Simulation summary

crystal & space group & functional & rigidity modulus [GPa] & modulus of elasticity in tension [GPa] \\
\hline
Mg$_2$N$_3$P & #36 & r2SCAN & 94.3 & 237 \\
UO2(OH)2 & Pbca & r2SCAN+rVV10 & 18 & 46 \\
geikielite (MgO$_3$Ti) & - & r2SCAN & 95.1 & 242 \\
Y2MnS4 & Cmc21 & r2SCAN & 35 & 92 \\